Computed values

formula & symmetry & case & functional & remark & result \\
\hline
trigonal Ni₄O₅ & No. 164 & - & r²SCAN & - & density 6.27 g/cm³; cohesive energy 4.60 eV/atom; states at Fermi level 0.524 per eV per atom \\
rhombohedral Pb₂Tm₂Te₃S₂ & No. 166 & - & HSE06 & 4f levels left out & theoretical band gap 1.7 eV \\
monoclinic La₂CuAuSe₄ & No. 13 & - & PBEsol & - & net moment 0.0 μB/atom \\
Ba7Sb2 & P4/mmm & no spin & r²SCAN & - & density 4.30 g/cm³; cohesive energy 2.84 eV/atom; states at Fermi level 0.803 per eV per atom \\
orthorhombic NaCoO₂ & No. 33 & - & r2SCAN+U & - & energy of formation -1.4 eV/atom \\
monoclinic SbBr₂F & No. 4 & - & r2SCAN+D4 & - & energy of formation -1.2 eV/atom \\
orthorhombic HfPtSi & No. 62 & - & r²SCAN & - & energy of formation -1.2 eV/atom \\
orthorhombic CaMn₂O₅ & No. 63 & - & r2SCAN+U & - & density 4.51 g/cm³; energy above competing phases 78 meV/atom \\
cubic TaZn & No. 221 & - & r²SCAN & - & energy of formation 0.2 eV/atom \\
tetragonal Ti₈CoNi₉Sn₈ & No. 111 & - & r²SCAN & - & energy of formation -0.5 eV/atom \\
cubic BaEr₂O₄ & No. 227 & - & PBE & - & volume 17 Å³/atom \\
orthorhombic Ba₂Bi₂MnO₆ & No. 44 & - & r²SCAN & - & energy of formation -2.0 eV/atom \\